DFT results

BaSrF4 (P4/mmm), +1% biaxial strain in the (100) plane / PBE+D3(BJ) / theoretical smallest direct gap 6.550 eV
Al3GaZn6O12 (Cm), uniaxially strained by +1% along [001] / PBE0 / theoretical smallest direct gap 3.910 eV